Computed values

GaAlNAs [P1] was studied in PET-OMAD-S (machine-learned potential), where its energy relative to the Cm ordering with 67% unlike pairs equals -0.142 meV atom⁻¹.
Mo3TaS8 [P-6m2] (-0.5% biaxial strain in the (0001) plane) was studied in PBE+D3(BJ), where its mean density of states in a window of roughly ±0.4 eV centred on EF equals 0.173 states/eV per atom, its elastic strain energy equals 0.867 meV atom⁻¹ and its ⟨σ∥⟩ (tension positive) equals -1.474 GPa.
Within rev-vdW-DF2, Al2Ge2O5 [P-3m1] (on the lattice of Sc2Ge2O5) is found to have a mean nearest-neighbour distance of 2.166 Å and a ⟨d⟩ from the Al site to its 3 NNs of 1.959 Å.
Y2EuO4 [Fd-3m] was studied in PBE+U, where its atomic volume equals 16.9 A^3/atom.